compound	space group	method	result
Al8Ta6O27F	P1, #1	DFT-r2SCAN	mean Bader basin volume V_Bader of Al 3.2 Å3; mean Bader basin volume V_Bader of Ta 9.0 Å3; mean Bader basin volume V_Bader of O 12.4 Å3; mean Bader basin volume V_Bader of F 11.5 Å3
TiTe	I41md	DFT-r2SCAN	mean Bader basin volume V_Bader of Ti 12.7 Å3; mean Bader basin volume V_Bader of Te 29.7 Å3
SrNbO2N	Ima2	DFT-r2SCAN	mean Bader basin volume V_Bader of Sr 16.0 Å3; mean Bader basin volume V_Bader of Nb 9.3 Å3; mean Bader basin volume V_Bader of O 13.2 Å3; mean Bader basin volume V_Bader of N 14.2 Å3
TiVFeRu	P4mm	DFT-r2SCAN	mean Bader basin volume V_Bader of Ti 9.5 Å3; mean Bader basin volume V_Bader of V 10.1 Å3; mean Bader basin volume V_Bader of Fe 15.1 Å3; mean Bader basin volume V_Bader of Ru 18.8 Å3
Li4GeTcO6	C2	DFT-r2SCAN	mean Bader basin volume V_Bader of Li 2.9 Å3; mean Bader basin volume V_Bader of Ge 6.1 Å3; mean Bader basin volume V_Bader of Tc 10.4 Å3; mean Bader basin volume V_Bader of O 13.0 Å3
C10H10Br2Cl4CuN2	P-1, #2	r²SCAN+rVV10	mean Bader basin volume V_Bader of N 13.3 Å3; mean Bader basin volume V_Bader of H 5.2 Å3; mean Bader basin volume V_Bader of Cu 13.3 Å3; mean Bader basin volume V_Bader of C 10.2 Å3; mean Bader basin volume V_Bader of Br 34.4 Å3; mean Bader basin volume V_Bader of Cl 31.5 Å3
SrCdSn2Cl8	P-1, #2	r²SCAN+rVV10	mean Bader basin volume V_Bader of Sr 19.5 Å3; mean Bader basin volume V_Bader of Cd 16.3 Å3; mean Bader basin volume V_Bader of Sn 23.8 Å3; mean Bader basin volume V_Bader of Cl 32.3 Å3
Y3Co2Ag	P4/mmm, #123	DFT-r2SCAN	mean Bader basin volume V_Bader of Y 16.4 Å3; mean Bader basin volume V_Bader of Co 24.1 Å3; mean Bader basin volume V_Bader of Ag 28.4 Å3
ScNb2C2	C2/c, #15	DFT-r2SCAN	mean Bader basin volume V_Bader of Sc 10.3 Å3; mean Bader basin volume V_Bader of Nb 16.1 Å3; mean Bader basin volume V_Bader of C 13.2 Å3
LiCaIrH6	F-43m	DFT-r2SCAN	mean Bader basin volume V_Bader of Li 4.0 Å3; mean Bader basin volume V_Bader of Ca 12.6 Å3; mean Bader basin volume V_Bader of Ir 20.4 Å3; mean Bader basin volume V_Bader of H 8.1 Å3
MgIn6Ga	P4/mmm, #123	DFT-r2SCAN	mean Bader basin volume V_Bader of Mg 8.5 Å3; mean Bader basin volume V_Bader of In 27.2 Å3; mean Bader basin volume V_Bader of Ga 22.5 Å3
CoPaON	P4/mmm, #123	DFT-r2SCAN	mean Bader basin volume V_Bader of Co 11.7 Å3; mean Bader basin volume V_Bader of Pa 16.6 Å3; mean Bader basin volume V_Bader of O 11.1 Å3; mean Bader basin volume V_Bader of N 11.6 Å3
Fe2Co3Ni2	C2/m, #12	DFT-r2SCAN	mean Bader basin volume V_Bader of Fe 10.7 Å3; mean Bader basin volume V_Bader of Co 11.1 Å3; mean Bader basin volume V_Bader of Ni 11.3 Å3
CaLa2Sc	P4/mmm, #123	DFT-r2SCAN	mean Bader basin volume V_Bader of Ca 24.9 Å3; mean Bader basin volume V_Bader of La 40.7 Å3; mean Bader basin volume V_Bader of Sc 36.2 Å3
TlGaCl4	Pnma	r²SCAN+rVV10	mean Bader basin volume V_Bader of Tl 32.8 Å3; mean Bader basin volume V_Bader of Ga 10.6 Å3; mean Bader basin volume V_Bader of Cl 31.8 Å3
LiCaBi	P-62m, #189	r²SCAN+rVV10	mean Bader basin volume V_Bader of Li 4.2 Å3; mean Bader basin volume V_Bader of Ca 15.9 Å3; mean Bader basin volume V_Bader of Bi 58.3 Å3